DFT results

[HSE06+D3(BJ)] ReWS3Se in P3m1: net magnetization = 0.15 μB/atom
[DFT-HSE06] TiVO4 in Pmn21, on the lattice of VWO4: net magnetization = 0.17 μB/atom